Calculated properties

r2SCAN meta-GGA run on Ga2Ni6Dy3 in Im-3m finished: magnitude of the Ga quadrupole coupling constant = 19.3 MHz, highest-frequency Ga NQR line = 9.67 MHz